Calculated properties

Ti₂GeSi₃ (P2/c, monoclinic), (001) in-plane biaxial strain of +3% / PW91 / calculated band gap 0.0 eV